Crystal; Space group; System; Theory; Atomic displacement along the outward surface normal from the bulk-truncated position [angstrom]; in-plane shift Δr_∥ from the bulk lattice site [angstrom]; Bader charge [e]; Shortest Pt-Si interatomic distance [angstrom]
diplatinum silicide(110); I4/mmm; Si termination, Pt site 1.23 Å deeper than the outermost atom, 16.7 Å slab with Pt-terminated back face, cleaved at a 1.39 Å interplanar gap, geometry optimized with 1×1 periodicity; DFT (r2SCAN); 0.04; 0.00; -0.97; 2.382